DFT results

When the F-H pair (F on Cu's site and interstitial H) in cubic Cu (copper) (Fm3̄m) (supercell, N_sites = 108) is calculated with DFT (r2SCAN), the pair separation r(F–H) for the most stable structure identified is 2.40 Å.